{"formula": "Sr3In2P4", "sg": "Pnnm", "xc": "HSE06+SOC", "undoped electrical conductivity over relaxation time along the a axis at 600 K [×10¹⁸ per Ω m s]": 6.2e-06, "σb/τ (undoped, 600 K) [×10¹⁸ per Ω m s]": 4.7e-06, "undoped electrical conductivity over relaxation time along the c axis at 600 K [×10¹⁸ per Ω m s]": 1.3e-05}
{"formula": "La4GeBi", "sg": "P2_1/m, #11", "xc": "r2SCAN", "main component Vzz of the EFG tensor at Ge [×10²¹ V/m²]": 4.80, "EFG asymmetry (Ge)": 0.98, "absolute value of the nuclear quadrupole coupling constant of germanium [MHz]": 22.7, "maximum germanium nuclear quadrupole resonance (NQR) frequency [MHz]": 3.48, "main component Vzz of the EFG tensor at Bi [×10²¹ V/m²]": 21.6, "EFG asymmetry (Bi)": 0.24}
{"formula": "In0.125Al0.6875Ga0.1875As0.5625P0.4375/In0.4375Al0.5625P on GaAs(001)", "xc": "HSE06+SOC", "conduction band offset Ec(In0.4375Al0.5625P) − Ec(In0.125Al0.6875Ga0.1875As0.5625P0.4375) [eV]": -0.007}
{"formula": "MoNiP2", "sg": "P6_3/mmc, #194", "xc": "r2SCAN+SOC", "remark": "The undoped crystal's own electrons and holes change the coefficient by 10 μV/K or more up to 10²¹ per cm³ at 300 K, up to 10²¹ at 600 K and up to 10²¹ at 900 K, and the second set's often at heavier doping and lower temperature too. Those values, of which some even have their sign reversed, hang on the overlap, and on giving electrons and holes the same relaxation time. r2SCAN can close a real gap. HSE06 gives these bands no gap", "intrinsic a-axis thermopower at room temperature [μV K⁻¹]": -5, "intrinsic Scc(300 K) [μV K⁻¹]": 7}
{"formula": "TiIrAu", "sg": "C2/m, #12", "xc": "r2SCAN", "main component Vzz of the EFG tensor at Ir [×10²¹ V/m²]": -15.3, "EFG asymmetry (Ir)": 0.06}
{"formula": "Ge3Te2Se", "sg": "P3m1, #156", "xc": "r2SCAN+rVV10", "square root of the per-axis mean-square displacement (MSD) of Ge at 0 K [Å]": 0.049, "square root of the per-axis mean-square displacement (MSD) of Te at 0 K [Å]": 0.039, "square root of the per-axis mean-square displacement (MSD) of Se at 0 K [Å]": 0.046}
{"formula": "Pu3PtIn3Ge2", "sg": "P-62m, #189", "xc": "r2SCAN", "main component Vzz of the EFG tensor at Pt [×10²¹ V/m²]": -0.97, "EFG asymmetry (Pt)": 0.00}
{"formula": "Ti2VRh", "sg": "P4/mmm, #123", "xc": "r2SCAN+SOC", "magnetocrystalline anisotropy constant [MJ/m³]": -0.12, "magnetic anisotropy ΔE [meV per magnetic atom]": -0.046}
{"formula": "orthorhombic Ag3AsS4(010) with a rhombohedral Bi2Te2Se(0001) overlayer", "xc": "r2SCAN+rVV10 with HSE06 band edges", "remark": "this method missed its lab check", "conduction band offset Ec(Bi2Te2Se) − Ec(Ag3AsS4) [eV]": -0.93}
{"formula": "LaAuSi2", "sg": "Cmcm, #63", "xc": "r2SCAN", "main component Vzz of the EFG tensor at Au [×10²¹ V/m²]": -3.02, "EFG asymmetry (Au)": 0.52}
{"formula": "Ba2CdB6O12", "sg": "R-3, #148", "case": "at T = 300 K", "xc": "r2SCAN", "phonon frequency at 90% of cumulative κ_lat (grain size 100 nm) [cm-1]": 127}
{"formula": "Bi6HfO8(PO4)2", "sg": "C2", "case": "Nb on Hf's site, in the growth that favours it most", "xc": "r2SCAN with HSE06 band edges", "remark": "further charges may be stable", "defect formation energy E^f for a mid-gap Fermi level [eV]": -0.47}
{"formula": "Sc6CrSb2", "sg": "P-62m, #189", "case": "121Sb Mössbauer parameters", "xc": "r2SCAN", "Sb Mössbauer quadrupole coupling constant e²qQ [mm/s]": -0.76, "main component Vzz of the EFG tensor at Sb [×10²¹ V/m²]": 1.73}
{"formula": "Cs6Br5", "sg": "C2/m", "xc": "HSE06", "theoretical Eg (direct) [eV]": 0.80}
{"formula": "Na3Tl3IrO8", "sg": "R-3m, #166", "xc": "r2SCAN", "N(EF) including spin-orbit coupling [per eV per atom]": 0.10}
{"formula": "LaAlO3 glass", "case": "Cu_i center, site-averaged", "xc": "HSE06", "remark": "this method failed its lab check; a learned potential made the glass", "trap level Et − Ev (3+/+) [eV]": 1.15, "trap depth Ec − Et (3+/+) [eV]": 4.12}
{"formula": "Sr2ZnSi2O7", "sg": "P-421m", "case": "holes", "xc": "r2SCAN+SOC", "maximum power factor divided by relaxation time at room temperature [×10¹⁰ W/(m K² s)]": 6.2, "maximum power factor divided by relaxation time at 600 K [×10¹⁰ W/(m K² s)]": 13, "maximum power factor divided by relaxation time at 900 K [×10¹⁰ W/(m K² s)]": 16}
{"formula": "calcium scandium oxide", "sg": "Cmcm, #63", "case": "O_i center", "xc": "r2SCAN with HSE06 band edges", "trap level Et − Ev (2+/+) [eV]": 0.05}
{"formula": "orthorhombic zinc monoarsenide", "case": "Se_As center", "xc": "HSE06", "trap level Et − Ev (+/−) [eV]": 0.70, "trap depth Ec − Et (+/−) [eV]": 0.20}
{"formula": "V2Co2Pd", "sg": "P4/mbm, #127", "xc": "r2SCAN+SOC", "m_orb(Co) for M ∥ c [Bohr magnetons]": 0.026, "orbital moment of Co for a-axis magnetisation [Bohr magnetons]": 0.025}
{"formula": "Ba3ZnPtO6", "sg": "R-3c, #167", "case": "K_Ba center, optimal growth conditions for forming the defect", "xc": "r2SCAN with HSE06 band edges", "remark": "further charges may be stable", "defect formation energy E^f for a mid-gap Fermi level [eV]": -0.83}
{"formula": "YNiIrGe2", "sg": "P4/nmm, #129", "xc": "r2SCAN", "main component Vzz of the EFG tensor at Ir [×10²¹ V/m²]": 8.48, "EFG asymmetry (Ir)": 0.00, "absolute value of the nuclear quadrupole coupling constant of iridium [MHz]": 167, "maximum iridium nuclear quadrupole resonance (NQR) frequency [MHz]": 83.6}
{"formula": "KGeO(PO4)", "sg": "Pna21", "case": "interstitial K, in the growth that favours it most", "xc": "r2SCAN with HSE06 band edges", "remark": "further charges may be stable", "defect formation energy E^f for a mid-gap Fermi level [eV]": 0.69}
{"formula": "CrZn2Ga", "sg": "P4/mmm", "xc": "r2SCAN+SOC", "magnetocrystalline anisotropy constant [MJ/m³]": 0.11, "magnetic anisotropy ΔE [meV per magnetic atom]": 0.038}